pristine W(110), reaction Mo(NMe2)4 → Mo(NMe2)3* + NMe2* (Mo(NMe2)4 = tetrakis(dimethylamido)molybdenum) at a full inhibitor layer of (dimethylamino)trimethylsilane (bound by SiMe3(NMe2) → SiC5H14N* + ½ H2; 2.0 per nm²), 1.48 nm² cell | r²SCAN+rVV10 (remark: not checked against measurements; a product has no bond to the surface, and might desorb; the inhibitors move aside, over an unknown barrier) | reaction energy with the products still adsorbed, referenced to the separated reactants: 0.50 eV
conversion of adsorbed CH2 and adsorbed oxygen into adsorbed CH and adsorbed OH on Mo(110) | RPBE//rev-vdW-DF2 (remark: not checked against measurements) | reaction energy for separately adsorbed reactants and products: 0.35 eV